Calculated properties

GeSi7 (space group Cm), -0.8% biaxial strain parallel to (001)
functional: Tersoff (force field)
frequency of the lowest Γ-point optical mode (negative values denote imaginary frequencies): 141.7 cm⁻¹

Cu2TeS (space group Cmc2_1)
functional: DFT-r2SCAN
frequency of the lowest Γ-point optical mode (negative values denote imaginary frequencies): 37.90 cm⁻¹

Al2Ag3Zn3 (space group P-62m)
functional: DFT-PBEsol
frequency of the lowest Γ-point optical mode (negative values denote imaginary frequencies): 16.96 cm⁻¹

TaNbCu3Ru3 (space group P4mm)
functional: DFT-PBEsol
frequency of the lowest Γ-point optical mode (negative values denote imaginary frequencies): 101.9 cm⁻¹